Al(CH3CH(CH2)CH3)2(CH2CHCH2) adsorbed on Al/Ir-terminated IrAl(110); rev-vdW-DF2 (remark: a pose with a barely broken bond is lower; some starts fell apart, so it may be short-lived); longest C–H bond in the adsorbed species: 1.18 angstrom
CH4* on Mo(111); rev-vdW-DF2; longest C–H bond in the adsorbed species: 1.11 angstrom
Ru(cyclo[CH2CHCHCHCHCH])(cymene) adsorbed on Ru(10-11), cymene: p-cymene; rev-vdW-DF2; longest C–H bond in the adsorbed species: 1.17 angstrom
CH4* on Ir(211); rev-vdW-DF2; longest C–H bond in the adsorbed species: 1.14 angstrom
adsorbed CH3Cl on Si-terminated tetragonal MoSi2(112); rev-vdW-DF2; longest C–H bond in the adsorbed species: 1.10 angstrom; d_C–Cl of the adsorbed species: 1.80 angstrom
C2H6 adsorbed on Mo/N-terminated β-Mo2N(001); rev-vdW-DF2; longest C–H bond in the adsorbed species: 1.12 angstrom; r(C–C) within the adsorbate: 1.52 angstrom
Sc(C2H4)Cl2 on Al/Sc-terminated Al3Sc(111); rev-vdW-DF2; longest C–H bond in the adsorbed species: 1.12 angstrom; d_Sc–C of the adsorbed species: 2.40 angstrom; r(C–C) within the adsorbate: 1.53 angstrom; d_Sc–Cl of the adsorbed species: 2.50 angstrom
TiH(CH3)Cl2 on the γ-TiAl(110) surface terminated by Al; rev-vdW-DF2; longest C–H bond in the adsorbed species: 1.12 angstrom; longest Ti–Cl bond in the adsorbed species: 2.46 angstrom; d_Ti–H of the adsorbed species: 1.85 angstrom
C2H6 adsorbed on Pt(111); rev-vdW-DF2; longest C–H bond in the adsorbed species: 1.11 angstrom; r(C–C) within the adsorbate: 1.52 angstrom
adsorbed CH3Cl on Si-terminated tetragonal WSi2(112); rev-vdW-DF2; longest C–H bond in the adsorbed species: 1.10 angstrom; d_C–Cl of the adsorbed species: 1.80 angstrom